Calculated properties

Formula	Case	Method	Remark	min. Mo-Mo bond distance [Å]	Largest bond length d(Mo–Mo) [Å]	Bond length between surface Mo and adsorbate W [Å]	Bond length between surface Mo and adsorbate Cl [Å]
clean Mo(110) surface	surface Mo atom (bonded to 10 Mo, and to W and Cl of the adsorbate; 0.1 Å above the adsorbate-free surface's top heavy atom; one of 2 alike) beside reacted WOCl4 (split into Cl3OW (on Mo) and Cl (on Mo)), at a coverage of 0.89/nm²	r2SCAN+rVV10	other products may be lower	2.70	3.17	2.58	2.62